| formula | symmetry | functional | remark | result |
|---|---|---|---|---|
| Sr3GeO | Imma | HSE06+SOC | - | intrinsic Seebeck coefficient along the c axis at 300 K 159 μV K⁻¹; intrinsic Seebeck coefficient along the c axis at 600 K 28 μV K⁻¹; intrinsic Seebeck coefficient along the c axis at 900 K 6 μV K⁻¹ |
| MoSi2-type Al2Os | - | r2SCAN+SOC | The undoped crystal's own electrons and holes change the coefficient by 10 μV/K or more up to 10¹⁸ per cm³ at 600 K and up to 10¹⁹ at 900 K, and the second set's often at heavier doping and lower temperature too. Those values hang on the gap, and on giving electrons and holes the same relaxation time. HSE06 gives these bands a gap of 1.05 eV | 300 K thermoelectric power (TEP) without doping 430 μV K⁻¹; 600 K thermoelectric power (TEP) without doping 231 μV K⁻¹; 900 K thermoelectric power (TEP) without doping 167 μV K⁻¹ |